## Mo2SSe3, sheet, +4% uniaxial strain along a shortest lattice vector
rev-vdW-DF2 results
calculated band gap: 1.33 eV

## In2AlN3 (P63mc)
DFT (PBEsol) results
calculated band gap: 0.48 eV

## TaWSe4 (Cmmm)
DFT (PBEsol) results
calculated band gap: 0.00 eV

## Cs2AgInI6 (Fm-3m)
HSE06 hybrid DFT results
calculated band gap: 0.19 eV